Calculated properties

At the r2SCAN+D3(BJ)-ATM+SOC level, a neutral In vacancy (site 4 of 5) in In5GaP3As3 (Pmm2) (24-atom cell, from the pure elements) (remark: doubtful: it includes the strain energy of another functional's geometry) shows an energy of formation of 4.03 eV.
According to GGA-PBEsol, a neutral Cr monovacancy in GaFeMnCr (F-43m, #216) (32-atom cell, from the pure elements) (remark: doubtful) has an energy of formation of 2.39 eV.